O vacancy with added 2 H near the interface of HfO2 on Si(001), 0.3 Å into the amorphous HfO2 from interface 1, the upper (001) face of Si against HfO2 | r²SCAN (remark: one site in one model; the defect moves or rebonds away from this site; a nearby site is lower; not checked against measurements) | binding energy (positive if bound) relative to 2 separate atoms of interstitial H 6.9 Å into the amorphous HfO2 (Fermi level at mid-gap of Si) 0.47 eV | binding energy (positive if bound) relative to 2 separate atoms of interstitial H 6.9 Å into the amorphous HfO2 (Fermi level at the CBM of Si) 1.23 eV